Q: What does r2SCAN+rVV10 give for Fe_4 on fully CH3-terminated Si(111) (one CH3 on each top Si atom) (unreacted adsorbed state) (remark: this method missed its lab check; may include a change of the surface itself; an atom lies within the surface; the lowest form lies wholly beneath the top layer; the two forms lie at unlike depths, so it's no preference of shape; the flat form isn't level)?
A: The relative energy of the upright or heaped isomer with respect to the flat-lying isomer is 2.97 eV.

Q: What does rev-vdW-DF2 give for Nb_5/α-cristobalite SiO2(101) with 4.9 single Si–OH groups per nm² (unreacted adsorbed state) (remark: the same calculation in r2SCAN+rVV10 missed its lab check; may include a change of the surface itself; rests on an intact structure that is metastable against reacting with the surface; the flat form isn't level)?
A: The relative energy of the upright or heaped isomer with respect to the flat-lying isomer is -1.76 eV.